## CrTaN$_{2}$ (space group Cm), (0 1 0) facet, 4.1 Å film
GGA-PBEsol results
remark: not the ground state
surface energy: 1.68 J/m²

## Ag$_{2}$Se (space group Cmcm), (1 0 0) facet, 4.5 Å film
RPBE results
ionization potential: 5.13 eV

## ordered Sc$_{0.5}$In$_{0.5}$N (space group P4/mmm), (1 1 0) facet, 9.1 Å film
WC results
electron affinity: 3.74 eV

## WSiGe (space group Pmmn)
GGA-PBE results
lattice constant a: 3.281 Å
lattice constant b: 8.072 Å
lattice constant c: 6.589 Å